Calculated properties

Task: estimate the r2SCAN result for BaAg2ZrF8 [P2/m].
Answer: mean Bader charge (Ag) 0.80 e, mean Bader charge (Ba) 1.73 e, mean Bader charge (Zr) 2.88 e and mean Bader charge (F) -0.78 e